First-principles data

formula; symmetry; functional; MAE density [MJ/m³]; E_MAE [meV per magnetic atom]
CrMnRh2; Cmmm; r2SCAN + spin-orbit coupling; 0.039; 0.0066
LuFe6Ge6; P6/mmm; r2SCAN + spin-orbit coupling; -0.59; -0.11